Task: estimate the HSE03 result for CsRbO2 (Imm2) (remark: doubtful: it includes the strain energy of another functional's geometry).
Answer: energy of mixing from CsO and RbO in the Immm structure 6.924 meV/atom